compound  system  functional  remark  chain tilt angle from the surface normal [°]
bare monoclinic ZrO2(-111)  ordered monolayer of the alcohol C4H10O (R-OH → RO* + H*, R = butyl, H* on a surface anion), 2.25 molecules per nm², 1 per cell  rev-vdW-DF2  this kind of calculation missed its lab check; such tilts were far too large  79